Simulation summary

BLYP predicts that Si substituting for Ga (site 3 of 4) in InGa2P3 (P3m1) (1 in 12) (remark: doubtful) has a calculated maximum gap around the Fermi energy of 0.458 eV.
AM05 predicts that a V_{O} (q = 0) center (4-fold site) in tetragonal BaTa2O6 (barium metatantalate) (P4/mmm) (36 atoms/cell) (remark: doubtful: the moment doesn't fit the electron count, so bands are partly filled on this k-mesh) has a calculated maximum gap around the Fermi energy of 1.801 eV and a calculated E_gap (HOMO-LUMO) of 0.000 eV. Experimentally, undoped BaTa2O6 (orthorhombic) has a band gap of 4.1 eV.
TM gives a Pb_{Sn} center in tetragonal SnCuPd2 (P4/mmm) (Pb doping level: 25%) a N(E) within ~0.4 eV of E_F of 0.389 states/eV per atom.
r²SCAN gives a Mg_{Sb} center (6-fold site) in rhombohedral Sb4Te3 (R-3m) (1 out of 16) a lattice parameter along the a axis of 4.298 Å, a length of lattice vector c of 42.76 Å, a mean distance between the dopant and its 6 nearest neighbours of 2.997 Å and a volumetric strain based on volume per atom of -1.902 %.
r2SCAN+SOC gives a (100)-oriented surface of tetragonal Al4Nb2La (I4/mmm) (thickness t = 7.0 Å) an E_surf of 1.62 J m-2.
r²SCAN predicts that S substituting for O (1-fold site) in Bi2SiO5 (Cmc21) (1 in 20) has a lattice parameter along the a axis of 15.71 Å, a lattice parameter b of 5.545 Å, a length of lattice vector c of 5.350 Å, a mean shortest interatomic distance from the doping site of 2.060 Å and a volumetric strain based on volume per atom of 4.139 %.
rVV10 gives a sheet of Pd5SnTe2 (I4/mmm) (2 layers) a work function φ of 4.51 eV.
r²SCAN gives trigonal Nb6CN2 (P312) a lattice parameter along the a axis of 5.341 Å and a length of lattice vector c of 4.959 Å.
OFR2 predicts that a (001)-oriented slab of CuAu2 (~11 Å thick, outermost Au replaced by Zn) has a N(E) within ~0.2 eV of E_F of 0.306 states/eV per atom.
r²SCAN gives the (100) surface of BiF3 (Pnma) (6.5 Å film) an E_surf of 0.47 J m-2.
r²SCAN predicts that monoclinic Al5NiTi (Cm) has a N(E) within ~0.4 eV of E_F of 0.484 states/eV per atom.
r²SCAN gives a V_{Ga} (q = 0) center (site 1 of 6) in monoclinic AlGa3N3As (Pm) (32 atoms/cell) a N(E) within ~0.4 eV of E_F of 0.115 states/eV per atom.